Calculated properties

formula; symmetry; method; result; expt.
silicon(IV) sulfide; Pna2_1; r²SCAN shifted to the HSE06 gap; "refractive index at long wavelengths 2.26; electronic permittivity 5.13; refractive index at 589 nm 2.35; birefringence at long wavelengths 0.026; birefringence at 589 nm 0.021; Abbe number 21"; -
K2Sn2S5; C2/c; r²SCAN+rVV10 shifted to the HSE06 gap; "refractive index at long wavelengths 2.32; electronic permittivity 5.39; refractive index at 589 nm 2.50; birefringence at long wavelengths 0.139; birefringence at 589 nm 0.207; onset of direct absorption at 1 per μm 2.64 eV"; -
CsNaTcI6; P312; r²SCAN+rVV10 shifted to the HSE06 gap; "refractive index at long wavelengths 2.08; electronic permittivity 4.33; refractive index at 589 nm 2.45; birefringence at long wavelengths 0.035; birefringence at 589 nm 0.190; onset of direct absorption at 1 per μm 2.26 eV"; -
BaY2Se4; Cmcm; r²SCAN+rVV10 shifted to the HSE06 gap; "refractive index at long wavelengths 2.48; electronic permittivity 6.16; refractive index at 589 nm 2.69; birefringence at long wavelengths 0.032; birefringence at 589 nm 0.052; onset of direct absorption at 1 per μm 2.47 eV"; -
C17H16F2O2; P-1; r²SCAN+rVV10 shifted to the HSE06 gap; "refractive index at long wavelengths 1.72; electronic permittivity 2.94; refractive index at 589 nm 1.76; birefringence at long wavelengths 0.324; birefringence at 589 nm 0.375; Abbe number 22"; -
monopotassium arsenate; I-42d; r²SCAN shifted to the HSE06 gap; "refractive index at long wavelengths 1.58; electronic permittivity 2.51; refractive index at 589 nm 1.60; birefringence at long wavelengths 0.051; birefringence at 589 nm 0.053; Abbe number 62"; refractive index 1.5674 (tetragonal, anisotropic crystal)
α-aluminium sulphide; -; r²SCAN shifted to the HSE06 gap; "refractive index at long wavelengths 2.17; electronic permittivity 4.72; refractive index at 589 nm 2.24; birefringence at long wavelengths 0.040; birefringence at 589 nm 0.044; Abbe number 25"; -
Ra3SeO6; R-3; r²SCAN shifted to the HSE06 gap; "refractive index at long wavelengths 1.96; electronic permittivity 3.84; refractive index at 589 nm 1.99; birefringence at long wavelengths 0.003; birefringence at 589 nm 0.004; Abbe number 42"; -
C12H10Br2N2Zn; P-1; r²SCAN+rVV10 shifted to the HSE06 gap; "refractive index at long wavelengths 1.90; electronic permittivity 3.63; refractive index at 589 nm 2.02; birefringence at long wavelengths 0.273; birefringence at 589 nm 0.372; Abbe number 8.3"; -
Rb3Zn2NiF9; P-3m1; r²SCAN+U shifted to the HSE06 gap; "refractive index at long wavelengths 1.53; electronic permittivity 2.33; refractive index at 589 nm 1.53; birefringence at long wavelengths 0.000; birefringence at 589 nm 0.001; Abbe number 87"; -
HoTmAg2Te4; Cmm2; r²SCAN+rVV10 shifted to the HSE06 gap; "refractive index at long wavelengths 3.09; electronic permittivity 9.52; refractive index at 589 nm 3.74; birefringence at long wavelengths 0.088; birefringence at 589 nm 0.066; onset of direct absorption at 1 per μm 1.93 eV"; -
Ti4V2O9; Cc; r²SCAN+U shifted to the HSE06 gap; "refractive index at long wavelengths 2.79; electronic permittivity 7.78; refractive index at 589 nm 3.54; birefringence at long wavelengths 0.237; birefringence at 589 nm 0.267; onset of direct absorption at 1 per μm 1.62 eV"; -